Computed values

Compound; Space group; Method; Bulk modulus K [GPa]
triclinic C13H9BCl3N; P-1, #2; r²SCAN+rVV10; 13
EuCuIn4; Cmcm; r2SCAN meta-GGA; 55
orthorhombic Ca2NiRhGe4; Amm2, #38; r2SCAN meta-GGA; 76
tetragonal BaLa2ZnO5; I4/mcm, #140; r2SCAN meta-GGA; 118
hexagonal YRhBi; P-62m, #189; r2SCAN meta-GGA; 105
tetragonal La2Rh3IrGa4; P-4m2, #115; r2SCAN meta-GGA; 114
Y2Ag2SeS3; Cm; r2SCAN meta-GGA; 68
hexagonal LaSc2Ga6; P6/mmm, #191; r2SCAN meta-GGA; 79